DFT results

Ni3Ir in Immm by MACE-MPA-0 (machine-learned potential) → V/N 12.1 Å³ per atom
CdCu2SiTe3S in Pc, No. 7 by DFT (PBEsol) → electron effective mass 0.09 m0
Ag2Mn3Ir in Pm, No. 6 by PET-OMat-S (machine-learned potential) (remark: doubtful; without LO-TO splitting) → highest-frequency Γ mode without LO–TO splitting 211 cm⁻¹
VMn2Ge in P4/mmm, -1.2% biaxial strain in the (100) plane by MACE-MPA-0 (machine-learned potential) → strain energy per atom 3.412 meV/atom, average of the two in-plane principal stresses (tension taken as positive) -3.847 GPa
aluminum tetraoxycarbide (Al4CO4) in Cmc21, No. 36 by SCAN → median optical transition energy E_med 9.783 eV
Sc6WO12 in R-3, +2% uniaxial strain along [1-100], other dimensions held by r2SCAN meta-GGA (remark: doubtful) → electron effective mass 4.72 m0
ordered Hf0.5Ti0.5NH in P4mm, No. 99 by r2SCAN meta-GGA → formation energy from the elements -0.97 eV atom⁻¹
Hf2WVC4 in R-3m, No. 166 by MACE-MPA-0 (machine-learned potential) → formation energy from the elements -0.58 eV atom⁻¹
ordered Mg0.5Hg0.5Se in P-4m2, No. 115 by DFT (PBEsol) → density 5.770 g cm⁻³, average nearest-neighbor distance 2.604 angstrom, lattice parameter a 4.296 angstrom, lattice parameter c 11.94 angstrom, ⟨d⟩ from the Mg site to its 4 NNs 2.577 angstrom
ordered WVS0.5Te3.5 in P3m1, No. 156, -1% isotropic strain within the (0001) plane by HSE06 hybrid DFT → magnetic moment 0.17 μB/atom
ordered Si2.5Ge0.5C2 in Imm2, No. 44, ε = +2% along [100], all other strain components zero by r2SCAN meta-GGA → electronic DOS in a window of about ±0.2 eV centered on the Fermi energy 0.070 states/eV per atom, strain energy per atom 4.826 meV/atom, uniaxial stress (tension positive) 6.686 GPa
SbAs3Te6 in P21/m, +3.6% biaxial strain in the (001) plane by HSE06 hybrid DFT → lattice parameter a 12.29 angstrom, b-axis length 4.219 angstrom, lattice parameter c 13.34 angstrom, density 5.646 g cm⁻³, average nearest-neighbor distance 2.721 angstrom, shortest Te nearest-neighbour distance 2.596 angstrom
Cu3HgZn in C2/c by PET-OMat-S (machine-learned potential) → GH 16.78 GPa, Young's modulus E in the Hill approximation 47.84 GPa, polycrystalline Poisson's ratio ν (Hill average) 0.426, isotropic aggregate VP 3.499 km s⁻¹, vt (polycrystal) 1.259 km s⁻¹, Debye temperature (elastic) 175.3 K
C5H6O2 in P21/c, No. 14, pressurized to 3 GPa by r²SCAN+D3(BJ) → distance from C to its farthest first-shell neighbor 1.454 angstrom, (V − V0)/V0 -13.43 %
Al2Ge3 in Fmmm, No. 69 by optB86b-vdW → electronic DOS in a window of about ±0.2 eV centered on the Fermi energy 0.470 states/eV per atom
Cr2SrO5 in P21/m, No. 11 by HSE06 hybrid DFT → V/N 13.1 Å³ per atom